crystal, space group, system, theory, result
tetragonal Sn₂Nb, "I4/mmm, #139", -, AM05, N(E) within ~0.2 eV of EF 0.390 states/eV per atom; mean Fermi velocity ⟨vF⟩ 5.835 10⁵ m/s
monoclinic Sc₃SiSe₂(010) slab, "C2/c, #15", 5.7 Å film, DFT-LDA, N(E) within ~0.2 eV of EF 0.611 states/eV per atom
rhombohedral InScTe₂, "R3̄m, #166", -, GGA-PBEsol, N(E) within ~0.2 eV of EF 0.228 states/eV per atom; mean Fermi velocity ⟨vF⟩ 3.164 10⁵ m/s; shear modulus (VRH average) 24.66 GPa; isotropic Young's modulus in the Voigt–Reuss–Hill (VRH) scheme 60.77 GPa; elastic constant C11 67.64 GPa; elastic constant C12 18.03 GPa
PtPdTe3Se, P3m1, "sheet, 3 layers", MS-B86bl, N(E) within ~0.2 eV of EF 0.441 states/eV per atom